With HSE06, we obtain for Nb2Co2GaSb (space group I-42d) a formation energy of -0.32 eV per atom.

With PBEsol, we obtain for Pt₃Cu₅ (space group #123) a formation energy of -0.12 eV per atom.

Calculations on AgLuOSe (space group #129) with r2SCAN yield a formation energy of -2.10 eV per atom.

With r2SCAN, we obtain for ordered CrCo₄In₂.₅Ga₀.₅ (space group #139) a formation energy of 0.15 eV per atom.